Calculated properties

compound, symmetry, system, theory, remark, result
underdense amorphous InGaZnO4 of density 5.24 g/cm³, -, "O atom (bonded to 1 In, 1 Ga and 1 Zn; 3.65 Å from the defect) at interstitial H (charge +1; as a hydroxyl; nearest metals In at 2.6 Å, In at 2.7 Å, In at 2.7 Å, Zn at 2.7 Å and Zn at 3.6 Å)", LAK on r2SCAN geometries, such values missed their lab check; a learned potential made the glass, ¹⁷O NMR quadrupolar coupling parameter C_Q 4.55 MHz
α-Al2O3, R-3c, Cl on O's site, r²SCAN, -, QTAIM charge of the Cl atom with the defect in the +1 charge state -0.95 e